Calculated properties

Crystal  System  Functional  Remark  Result
gas-phase reaction SnCl4(NH3) → SnCl4 + NH3  -  a collision-limit estimate on PBE0-D3(BJ)  not checked against measurements  log₁₀ of the upper-bound high-pressure-limit rate coefficient in s⁻¹ at 200 °C 10.1; log₁₀ of the upper-bound high-pressure-limit rate coefficient in s⁻¹ at 300 °C 11.3; log₁₀ of the upper-bound high-pressure-limit rate coefficient in s⁻¹ at 400 °C 12.1
gas-phase reaction InCl(NH2)2 → In(NH2)2 + Cl  -  a collision-limit estimate on ωB97M(2)//PBE0-D3(BJ)  not checked against measurements  log₁₀ of the upper-bound high-pressure-limit rate coefficient in s⁻¹ at 200 °C -27.0; log₁₀ of the upper-bound high-pressure-limit rate coefficient in s⁻¹ at 300 °C -19.4; log₁₀ of the upper-bound high-pressure-limit rate coefficient in s⁻¹ at 400 °C -14.0
gas-phase reaction B(NMe2)2(OiPr) → B(NMe2)2 + OiPr  -  a collision-limit estimate on ωB97M(2)//PBE0-D3(BJ)  not checked against measurements  log₁₀ of the upper-bound high-pressure-limit rate coefficient in s⁻¹ at 200 °C -39.1; log₁₀ of the upper-bound high-pressure-limit rate coefficient in s⁻¹ at 300 °C -28.7; log₁₀ of the upper-bound high-pressure-limit rate coefficient in s⁻¹ at 400 °C -21.4
the gas-phase reaction AlMe2(GeH3) → AlMe2 + GeH3  -  a collision-limit estimate on PBE0-D3(BJ)  not checked against measurements  log₁₀ of the upper-bound high-pressure-limit rate coefficient in s⁻¹ at 200 °C -14.3; log₁₀ of the upper-bound high-pressure-limit rate coefficient in s⁻¹ at 300 °C -8.9; log₁₀ of the upper-bound high-pressure-limit rate coefficient in s⁻¹ at 400 °C -5.1
gas-phase reaction PMe2Br → PMe2 + Br  -  a collision-limit estimate on r2SCAN-D4//PBE0-D3(BJ)  not checked against measurements  log₁₀ of the upper-bound high-pressure-limit rate coefficient in s⁻¹ at 200 °C -15.0; log₁₀ of the upper-bound high-pressure-limit rate coefficient in s⁻¹ at 300 °C -9.5; log₁₀ of the upper-bound high-pressure-limit rate coefficient in s⁻¹ at 400 °C -5.7
gas-phase reaction [Ga(OMe)]2 → 2 Ga(OMe)  -  a collision-limit estimate on CCSD(T)//PBE0-D3(BJ)  not checked against measurements  log₁₀ of the upper-bound high-pressure-limit rate coefficient in s⁻¹ at 200 °C 4.5; log₁₀ of the upper-bound high-pressure-limit rate coefficient in s⁻¹ at 300 °C 6.8; log₁₀ of the upper-bound high-pressure-limit rate coefficient in s⁻¹ at 400 °C 8.5
gas-phase reaction LaPh3 → LaPh2 + Ph  -  a collision-limit estimate on CCSD(T)//PBE0-D3(BJ)  not checked against measurements  log₁₀ of the upper-bound high-pressure-limit rate coefficient in s⁻¹ at 200 °C -17.1; log₁₀ of the upper-bound high-pressure-limit rate coefficient in s⁻¹ at 300 °C -10.8; log₁₀ of the upper-bound high-pressure-limit rate coefficient in s⁻¹ at 400 °C -6.4
the gas-phase reaction [MoH4]2 → 2 MoH4  -  a collision-limit estimate on PBE0-D3(BJ)  not checked against measurements  log₁₀ of the upper-bound high-pressure-limit rate coefficient in s⁻¹ at 200 °C -7.6; log₁₀ of the upper-bound high-pressure-limit rate coefficient in s⁻¹ at 300 °C -3.5; log₁₀ of the upper-bound high-pressure-limit rate coefficient in s⁻¹ at 400 °C -0.6
the gas-phase reaction PbEt → Pb + Et  -  a collision-limit estimate on r2SCAN-D4//PBE0-D3(BJ)  not checked against measurements; spin-orbit coupling is treated only roughly  log₁₀ of the upper-bound high-pressure-limit rate coefficient in s⁻¹ at 200 °C 4.1; log₁₀ of the upper-bound high-pressure-limit rate coefficient in s⁻¹ at 300 °C 6.1; log₁₀ of the upper-bound high-pressure-limit rate coefficient in s⁻¹ at 400 °C 7.6
gas-phase reaction Ni(dmp)2 → Ni(dmp) + dmp  dmp: 3-dimethylaminopropyl  a collision-limit estimate on CCSD(T)//PBE0-D3(BJ)  not checked against measurements; the program warned about an electronic state  log₁₀ of the upper-bound high-pressure-limit rate coefficient in s⁻¹ at 200 °C -15.4; log₁₀ of the upper-bound high-pressure-limit rate coefficient in s⁻¹ at 300 °C -8.7; log₁₀ of the upper-bound high-pressure-limit rate coefficient in s⁻¹ at 400 °C -4.0
gas-phase reaction AlMe2Et → AlMeEt + Me  -  a collision-limit estimate on ωB97M-V//PBE0-D3(BJ)  not checked against measurements  log₁₀ of the upper-bound high-pressure-limit rate coefficient in s⁻¹ at 200 °C -22.0; log₁₀ of the upper-bound high-pressure-limit rate coefficient in s⁻¹ at 300 °C -15.1; log₁₀ of the upper-bound high-pressure-limit rate coefficient in s⁻¹ at 400 °C -10.3
gas-phase reaction BMeCl2 → BCl2 + Me  -  a collision-limit estimate on ωB97M-V//PBE0-D3(BJ)  not checked against measurements  log₁₀ of the upper-bound high-pressure-limit rate coefficient in s⁻¹ at 200 °C -31.6; log₁₀ of the upper-bound high-pressure-limit rate coefficient in s⁻¹ at 300 °C -22.9; log₁₀ of the upper-bound high-pressure-limit rate coefficient in s⁻¹ at 400 °C -16.8
gas-phase reaction ScCl3(OMe2) → ScCl3 + Me2O  -  a collision-limit estimate on PBE0-D3(BJ)  not checked against measurements  log₁₀ of the upper-bound high-pressure-limit rate coefficient in s⁻¹ at 200 °C 2.2; log₁₀ of the upper-bound high-pressure-limit rate coefficient in s⁻¹ at 300 °C 4.9; log₁₀ of the upper-bound high-pressure-limit rate coefficient in s⁻¹ at 400 °C 6.7
the gas-phase reaction [Bi(OMe)3]2 → 2 Bi(OMe)3  -  a collision-limit estimate on CCSD(T)//PBE0-D3(BJ)  not checked against measurements  log₁₀ of the upper-bound high-pressure-limit rate coefficient in s⁻¹ at 200 °C 9.9; log₁₀ of the upper-bound high-pressure-limit rate coefficient in s⁻¹ at 300 °C 11.6; log₁₀ of the upper-bound high-pressure-limit rate coefficient in s⁻¹ at 400 °C 12.8
gas-phase reaction MgFCl → MgCl + F  -  a collision-limit estimate on r2SCAN-D4//PBE0-D3(BJ)  not checked against measurements  log₁₀ of the upper-bound high-pressure-limit rate coefficient in s⁻¹ at 200 °C -45.9; log₁₀ of the upper-bound high-pressure-limit rate coefficient in s⁻¹ at 300 °C -35.0; log₁₀ of the upper-bound high-pressure-limit rate coefficient in s⁻¹ at 400 °C -27.3
gas-phase reaction Ru(PhEt)(C4H6) → Ru(C4H6) + PhEt  C4H6: butadiene, PhEt: ethylbenzene  a collision-limit estimate on r2SCAN-D4//PBE0-D3(BJ)  not checked against measurements  log₁₀ of the upper-bound high-pressure-limit rate coefficient in s⁻¹ at 200 °C -14.0; log₁₀ of the upper-bound high-pressure-limit rate coefficient in s⁻¹ at 300 °C -8.1; log₁₀ of the upper-bound high-pressure-limit rate coefficient in s⁻¹ at 400 °C -3.9
gas-phase reaction MoO2Cl2(NH3) → MoO2Cl2 + NH3  -  a collision-limit estimate on PBE0-D3(BJ)  not checked against measurements  log₁₀ of the upper-bound high-pressure-limit rate coefficient in s⁻¹ at 200 °C 10.1; log₁₀ of the upper-bound high-pressure-limit rate coefficient in s⁻¹ at 300 °C 11.3; log₁₀ of the upper-bound high-pressure-limit rate coefficient in s⁻¹ at 400 °C 12.2
gas-phase reaction Ag(hfac)(N2) → Ag(hfac) + N2  hfac: hexafluoroacetylacetonato  a collision-limit estimate on CCSD(T)//PBE0-D3(BJ)  not checked against measurements; at the collision or kT/h limit  log₁₀ of the upper-bound high-pressure-limit rate coefficient in s⁻¹ at 300 °C 13.1; log₁₀ of the upper-bound high-pressure-limit rate coefficient in s⁻¹ at 400 °C 13.1
the gas-phase reaction RhCp(C4H6) → Rh(C4H6) + Cp  C4H6: butadiene  a collision-limit estimate on r2SCAN-D4//PBE0-D3(BJ)  not checked against measurements  log₁₀ of the upper-bound high-pressure-limit rate coefficient in s⁻¹ at 200 °C -26.5; log₁₀ of the upper-bound high-pressure-limit rate coefficient in s⁻¹ at 300 °C -18.2; log₁₀ of the upper-bound high-pressure-limit rate coefficient in s⁻¹ at 400 °C -12.4
the gas-phase reaction GaHBr2 → GaHBr + Br  -  a collision-limit estimate on ωB97M-V//PBE0-D3(BJ)  not checked against measurements  log₁₀ of the upper-bound high-pressure-limit rate coefficient in s⁻¹ at 200 °C -22.1; log₁₀ of the upper-bound high-pressure-limit rate coefficient in s⁻¹ at 300 °C -15.3; log₁₀ of the upper-bound high-pressure-limit rate coefficient in s⁻¹ at 400 °C -10.5
the gas-phase reaction P(iPr)Cl2 → PCl2 + iPr  -  a collision-limit estimate on PBE0-D3(BJ)  not checked against measurements  log₁₀ of the upper-bound high-pressure-limit rate coefficient in s⁻¹ at 200 °C -9.2; log₁₀ of the upper-bound high-pressure-limit rate coefficient in s⁻¹ at 300 °C -4.1; log₁₀ of the upper-bound high-pressure-limit rate coefficient in s⁻¹ at 400 °C -0.6
gas-phase reaction CuCp(NMe3) → CuCp + NMe3  -  a collision-limit estimate on r2SCAN-D4//PBE0-D3(BJ)  not checked against measurements  log₁₀ of the upper-bound high-pressure-limit rate coefficient in s⁻¹ at 200 °C -1.7; log₁₀ of the upper-bound high-pressure-limit rate coefficient in s⁻¹ at 300 °C 1.6; log₁₀ of the upper-bound high-pressure-limit rate coefficient in s⁻¹ at 400 °C 3.9
gas-phase reaction FeCp2 → FeCp + Cp  -  a collision-limit estimate on ωB97M(2)//PBE0-D3(BJ)  not checked against measurements; far from the other functionals; a ground state's spin is unsure  log₁₀ of the upper-bound high-pressure-limit rate coefficient in s⁻¹ at 200 °C -44.7; log₁₀ of the upper-bound high-pressure-limit rate coefficient in s⁻¹ at 300 °C -32.9; log₁₀ of the upper-bound high-pressure-limit rate coefficient in s⁻¹ at 400 °C -24.6
gas-phase reaction SiH3(OCH2CF3) → SiH3 + OCH2CF3  -  a collision-limit estimate on ωB97M-V//PBE0-D3(BJ)  not checked against measurements  log₁₀ of the upper-bound high-pressure-limit rate coefficient in s⁻¹ at 200 °C -32.5; log₁₀ of the upper-bound high-pressure-limit rate coefficient in s⁻¹ at 300 °C -23.5; log₁₀ of the upper-bound high-pressure-limit rate coefficient in s⁻¹ at 400 °C -17.2
the gas-phase reaction HfH2 → HfH + H  -  a collision-limit estimate on ωB97M-V//PBE0-D3(BJ)  not checked against measurements; spin-contaminated; spin-orbit coupling is treated only roughly  log₁₀ of the upper-bound high-pressure-limit rate coefficient in s⁻¹ at 200 °C -16.7; log₁₀ of the upper-bound high-pressure-limit rate coefficient in s⁻¹ at 300 °C -11.0; log₁₀ of the upper-bound high-pressure-limit rate coefficient in s⁻¹ at 400 °C -7.0
gas-phase reaction ZnMe(SiH3) → Zn(SiH3) + Me  -  a collision-limit estimate on ωB97M(2)//PBE0-D3(BJ)  not checked against measurements  log₁₀ of the upper-bound high-pressure-limit rate coefficient in s⁻¹ at 200 °C -15.8; log₁₀ of the upper-bound high-pressure-limit rate coefficient in s⁻¹ at 300 °C -10.0; log₁₀ of the upper-bound high-pressure-limit rate coefficient in s⁻¹ at 400 °C -5.8
the gas-phase reaction W(SiMe3)F5 → WF5 + SiMe3  -  a collision-limit estimate on ωB97M(2)//PBE0-D3(BJ)  not checked against measurements  log₁₀ of the upper-bound high-pressure-limit rate coefficient in s⁻¹ at 200 °C -1.8; log₁₀ of the upper-bound high-pressure-limit rate coefficient in s⁻¹ at 300 °C 1.9; log₁₀ of the upper-bound high-pressure-limit rate coefficient in s⁻¹ at 400 °C 4.6
gas-phase reaction [Y(SiH3)3]2 → 2 Y(SiH3)3  -  a collision-limit estimate on PBE0-D3(BJ)  not checked against measurements  log₁₀ of the upper-bound high-pressure-limit rate coefficient in s⁻¹ at 200 °C -17.6; log₁₀ of the upper-bound high-pressure-limit rate coefficient in s⁻¹ at 300 °C -10.6; log₁₀ of the upper-bound high-pressure-limit rate coefficient in s⁻¹ at 400 °C -5.7
gas-phase reaction AlF3(NH2Me) → AlF3 + MeNH2  -  a collision-limit estimate on CCSD(T)//PBE0-D3(BJ)  not checked against measurements  log₁₀ of the upper-bound high-pressure-limit rate coefficient in s⁻¹ at 200 °C -1.9; log₁₀ of the upper-bound high-pressure-limit rate coefficient in s⁻¹ at 300 °C 1.5; log₁₀ of the upper-bound high-pressure-limit rate coefficient in s⁻¹ at 400 °C 3.9
gas-phase reaction BH2(SiH3) → BH2 + SiH3  -  a collision-limit estimate on ωB97M(2)//PBE0-D3(BJ)  not checked against measurements  log₁₀ of the upper-bound high-pressure-limit rate coefficient in s⁻¹ at 200 °C -22.3; log₁₀ of the upper-bound high-pressure-limit rate coefficient in s⁻¹ at 300 °C -15.4; log₁₀ of the upper-bound high-pressure-limit rate coefficient in s⁻¹ at 400 °C -10.5
gas-phase reaction GeH2Br2 → GeH2Br + Br  -  a collision-limit estimate on r2SCAN-D4//PBE0-D3(BJ)  not checked against measurements  log₁₀ of the upper-bound high-pressure-limit rate coefficient in s⁻¹ at 200 °C -19.3; log₁₀ of the upper-bound high-pressure-limit rate coefficient in s⁻¹ at 300 °C -13.0; log₁₀ of the upper-bound high-pressure-limit rate coefficient in s⁻¹ at 400 °C -8.5
gas-phase reaction GaH2(OiPr) → GaH2 + OiPr  -  a collision-limit estimate on CCSD(T)//PBE0-D3(BJ)  not checked against measurements  log₁₀ of the upper-bound high-pressure-limit rate coefficient in s⁻¹ at 200 °C -26.9; log₁₀ of the upper-bound high-pressure-limit rate coefficient in s⁻¹ at 300 °C -19.0; log₁₀ of the upper-bound high-pressure-limit rate coefficient in s⁻¹ at 400 °C -13.4